DFT results

| Compound | Symmetry | System | Method | Remark | Result |
|---|---|---|---|---|---|
| tetragonal In3Ga2As2Sb3 | I-4m2, tetragonal | (100)-oriented surface, 8.7 Å film | PBEsol | - | IP 4.51 eV |
| triclinic Pd8Si2S | P-1, triclinic | neutral Si vacancy, 33-atom cell, from the pure elements | HSE06 | doubtful: it includes the strain energy of another functional's geometry | formation energy 3.03 eV |
| monoclinic ZrV6Sn4 | C2/m, monoclinic | neutral vanadium antisite on the Sn site (10-fold site), 33-atom cell, from the pure elements | SCAN+rVV10 | doubtful: it includes the strain energy of another functional's geometry | formation energy 1.87 eV |
| Ti4MnSe8 | I-4m2 | neutral Mn-on-Ti antisite, 26-atom cell | r²SCAN | - | D(E) averaged from about 0.4 eV below to about 0.4 eV above E_F 0.439 states/eV per atom; spin polarization P close to the Fermi level 67.88 %; total magnetic moment per cell 16.97 μB; largest single-site spin moment (m_max) 4.304 μB |
| Sc2MoCr | P4mm | - | PBEsol | - | D(E) averaged from about 0.4 eV below to about 0.4 eV above E_F 1.017 states/eV per atom |
| Hf3Zr2CN4 | R3m | neutral Zr vacancy (site 1 of 2), 30-atom cell, from the pure elements | optB88-vdW | doubtful: it includes the strain energy of another functional's geometry | formation energy 2.80 eV |
| Cd3Zn2SeTe4 | R3m | (11-20) surface, 4.4 Å film | PET-MAD-S 1.6 (machine-learned potential) | - | surface energy per unit area 0.25 J/m² |
| monoclinic In2F3 | C2/m, monoclinic | (010)-oriented surface, 4.3 Å film | AM05 | - | surface energy per unit area 0.26 J/m² |
| CrSi2-type NbGe2 | - | (0001)-oriented surface, 13.5 Å film | HSE06 | - | work function 4.32 eV |
| Pd2Te2SeS | - | 2D sheet | HISS | - | D(E) averaged from about 0.4 eV below to about 0.4 eV above E_F 0.294 states/eV per atom |
| orthorhombic YWO4 | Cmmm, orthorhombic | (010)-oriented surface, 6.9 Å film | PBEsol | - | work function 3.87 eV |
| tetragonal Sc4AsP2Se | P4/mmm, tetragonal | - | MS1 | - | D(E) averaged from about 0.4 eV below to about 0.4 eV above E_F 0.230 states/eV per atom; energy of mixing ΔE_mix (reference states: Sc4As3Se and Sc4P3Se, both in space group Pm-3m) 5.906 meV/atom |
| tetragonal TaAu4 | I4/mmm, tetragonal | Ti replacing Ta, 1 in 5 | r²SCAN | - | D(E) averaged from about 0.4 eV below to about 0.4 eV above E_F 0.456 states/eV per atom |
| triclinic PbBiPO5 | P-1, triclinic | - | PBEsol | - | cell volume per atom 15.1 Å³/atom |
| orthorhombic YAgTeS | Cmm2, orthorhombic | - | PET-OMat-S (machine-learned potential) | - | incompressibility 49 GPa |
| Fe3SnC | Pm-3m | As substituting for Sn, 1 in 8 | PBEsol | - | D(E) averaged from about 0.4 eV below to about 0.4 eV above E_F 1.047 states/eV per atom |